[r²SCAN+rVV10] (101)-oriented triclinic C5H10N7NaO2 surface (P-1), terminated by H2O over N: outward displacement of the outermost O atoms relative to the slab centre = -0.43 angstrom
[r2SCAN] (001)-oriented orthorhombic Zr-Zn-Ga compound Zr6Zn5Ga surface (Immm), terminated by Zr2Zn2 over Zr2ZnGa: outward displacement of the outermost Zr atoms relative to the slab centre = -0.02 angstrom